Crystal & Space group & Theory & Remark & Result \\
\hline
orthorhombic BiCa₂NbO₆ & Cmc2₁, no. 36 & r2SCAN shifted to the HSE06 gap+SOC & - & n_a(589 nm) 2.06; refractive index at 589 nm for light polarized along b 2.00; refractive index for 589 nm light polarised parallel to the c-axis 2.12 \\
Mn3CrSe6 & R-3 & r2SCAN & metallic, and in good metals electrons carry most of the heat & ratio of bulk to shear moduli (K/G) 1.94; longitudinal acoustic velocity 3.98 km/s; transverse acoustic velocity 2.20 km/s; mean sound velocity v_m 2.45 km/s; Debye characteristic temperature 264 K; minimum lattice thermal conductivity 0.61 W/m-K \\